* rhombohedral AuCrSe2 (R-3m): HSE calculated Eg 1.20 eV
* monoclinic K2WO4(20-1) (C2/m): r²SCAN surface formation energy 0.25 J/m²
* Ti3InC2 (P63/mmc): r2SCAN, quasi-harmonic to first order direction-averaged linear expansion coefficient αL(300 K) computed with the r2SCAN functional 6.94 10⁻⁶/K, r2SCAN average linear TEC in the range 300–1000 K 8.2 10⁻⁶/K, r2SCAN Grüneisen parameter γ at room temperature 1.36, αV BT (300 K, r²SCAN) 3.24 MPa/K
* defect chalcopyrite CdGa2Se4 (I-4): PBEsol, with HSE06's band energies share of electron resistivity from LA and TA phonon scattering (nearest 5%) 0.00 %, τm (electrons) 51 fs, best-axis electron mobility from a full-matrix-element calculation 530 cm²/Vs, magnitude of the Seebeck coefficient at an electron concentration of 10¹⁸ cm⁻³ in that model 250 μV K⁻¹, DOS effective mass m*d of electrons with HSE06 band energies 0.17 mₑ, basal-plane electron mobility (tetragonal, trigonal or hexagonal crystal) 530 cm²/Vs
* Ti4GaC2 (Cmcm), (011) surface: r²SCAN surface formation energy 2.36 J/m²
* rhombohedral Sc3Al5O12 (R-3): r2SCAN, of the electrons alone, at long wavelengths refractive index anisotropy (Δn) 0.036, refr. index 1.913
* β-NiB4O7: r2SCAN+U bulk modulus K 236 GPa
* hexagonal SrZn5 (P6/mmm): r²SCAN minimum over directions of the r2SCAN phonon-limited resistivity ρ at room temperature 11.29 μΩ·cm
* MgIrSb (F-43m): r2SCAN, from the Fermi surface ⟨ħω_p⟩ 6.56 eV
* TlYP2Se6 (P21): AMSET without the carriers' screening of phonons (r2SCAN's bands fitted to HSE06's, with spin-orbit coupling) p-type carrier mobility at 600 K computed with AMSET 5 cm²/Vs, maximum p-type power factor at 600 K from AMSET 3.1 μW/(cm K²), AMSET thermopower at 600 K for 10¹⁹ cm⁻³ hole doping 401 μV K⁻¹, peak p-type ZT at 600 K with an assumed lattice thermal conductivity 0.17, AMSET hole mobility along the second-best axis at 600 K 4 cm²/Vs, Fröhlich scattering rate for holes in the pristine material at 600 K 295.7 per ps
* Ba4Bi2O (I4mm): HSE κL along the highest-κL direction (BTE, HSE06, 300 K) 1.46 W m⁻¹ K⁻¹
* trigonal Ba8Zr3Sb4O24(0001) (P-3m1): r²SCAN ionization potential (IP) 4.75 eV
* monoclinic Li4Ca2MgSi2N6 (C2/m), temperature: 300, mass of: Ca, mass: 87.6: Boltzmann equation in r2SCAN, with Ca's mass set to 87.6 share of κ_lat due to interband phonon tunnelling at room temperature (r2SCAN, Boltzmann equation, mass substitution on one element) 7.00 %, relative weight of four-phonon processes in the scattering of heat-conducting phonons at room temperature after changing the mass of one atomic species (r2SCAN Boltzmann transport) 7.0 %, mean free path above which phonons carry half of the heat at room temperature (Boltzmann transport equation, r²SCAN, altered mass for one element) 36.9 nm, lattice thermal conductivity along the a axis at room temperature from the Boltzmann transport equation in r2SCAN with the atomic mass of one element changed 6.41 W m⁻¹ K⁻¹, κl,b (300 K, BTE, r2SCAN, mass substitution on one element) 5.60 W m⁻¹ K⁻¹, r²SCAN Boltzmann transport lattice thermal conductivity κ_lat along c at room temperature with an artificial mass for one element 6.03 W m⁻¹ K⁻¹
* Ti4Ni2As3 (Amm2): r2SCAN+rVV10 G 85 GPa, Young's modulus of elasticity 219 GPa
* monoclinic LaIn3N4 (Cm): r²SCAN BTE-calculated LTC along the a axis at room temperature using r2SCAN 19.07 W m⁻¹ K⁻¹, κ_lat,b (300 K, BTE, r2SCAN) 23.65 W m⁻¹ K⁻¹, κL along c at room temperature (r2SCAN-BTE) 14.70 W m⁻¹ K⁻¹, phonon mean free path at 50% cumulative lattice thermal conductivity at room temperature (BTE, r2SCAN) 45.9 nm, isotopically pure average lattice thermal conductivity at room temperature (r2SCAN, BTE) 19.08 W m⁻¹ K⁻¹, four-phonon scattering fraction for heat-carrying modes at room temperature from the Boltzmann transport equation with r2SCAN 5.0 %
* MAX-phase Zr2InN: r²SCAN mean atomic volume 17.5 Å3/atom